{"formula": "MgIr2Si", "sg": "Cmcm, orthorhombic", "xc": "r²SCAN", "Mg-site V_zz [×10²¹ V/m²]": -1.00, "electric field gradient asymmetry η at the magnesium nucleus": 0.42, "Mg quadrupolar coupling constant C_Q (absolute value) [MHz]": 4.83, "highest NQR transition frequency for Mg [MHz]": 1.40, "Si-site V_zz [×10²¹ V/m²]": 3.07, "electric field gradient asymmetry η at the silicon nucleus": 0.86}